First-principles data

Formula & Symmetry & Method & Density [g/cm³] & Energy above competing phases [meV/atom] & States at Fermi level [per eV per atom] \\
\hline
monoclinic Be$_{8}$PbSi$_{8}$Sb$_{15}$ & C2, No. 5 & DFT-PBEsol & 4.99 & 126 & 0.13 \\